First-principles data

freestanding (001)-oriented monoclinic ZrO2 (P21/c) thin film with a thickness of 6 cation layers, 2×1 cell, bare, 2 Ga on Zr sites and 1 O vacancy per 54 Å² cell, dopants in the outermost cation layer by one-shot HSE06 on r2SCAN+rVV10 orbitals and geometries (remark: the same calculation in r2SCAN+rVV10 missed its lab check; the doped film is only metastable with the dopants in the middle) -> segregation energy of Ga from the film's middle, negative if favorable -0.921 eV per Ga